Simulation summary

We ran r2SCAN meta-GGA on Ge at the Σ13 (31-40)[0001] symmetric tilt grain boundary in hcp Ru (substituting on the most open Ru site, one solute atom per 0.83 nm²) (remark: this method missed its lab check) and found that its segregation energy relative to a substitutional site in bulk Ru (negative = favorable segregation) is -0.44 eV.